DFT results

DFT (r2SCAN) run on SiC in P63mc, interstitial N at the Si core of the Frank partial of vacancy type, 4H polytype, Burgers vector 1/4[0001], line along ⟨11-20⟩, fault plane (0001), lowest core structure found, one defect per 12.3 Å of line (remark: not checked against measurements) finished: Fermi level above the bulk VBM at which the defect at the core changes between charge states +1 and 0 = 0.97 eV, Fermi level above the bulk VBM at which the defect at the core changes between charge states 0 and -1 = 1.62 eV, +3/+1 charge-state transition energy in the bulk crystal, away from the dislocation, referenced to the bulk valence band edge = 0.35 eV, +1/0 charge-state transition energy in the bulk crystal, away from the dislocation, referenced to the bulk valence band edge = 0.55 eV, 0/-1 charge-state transition energy in the bulk crystal, away from the dislocation, referenced to the bulk valence band edge = 1.71 eV
DFT (r2SCAN) run on AlSb in F-43m, Be on Al's site at the Al core of the 30° Shockley partial, Burgers vector 1/6⟨112⟩, line along ⟨110⟩, glide plane (111), core structure: glide set, with its core atoms paired along the line, one defect per 17.5 Å of line (remark: not checked against measurements; includes the potential of a charged line, which depends on the cell) finished: Fermi level above the bulk VBM at which the defect at the core changes between charge states +1 and -1 = 0.62 eV
DFT (r2SCAN) run on GaAs in F-43m, Ga-site Mn at a perfect 60° dislocation with Ga core, Burgers vector 1/2⟨110⟩, line along ⟨110⟩, glide plane (111), core structure: glide set, with a 5/7 ring and a single period, one defect per 16.0 Å of line (remark: not checked against measurements) finished: 0/-1 charge-state transition energy in the bulk crystal, away from the dislocation, referenced to the bulk valence band edge = 0.11 eV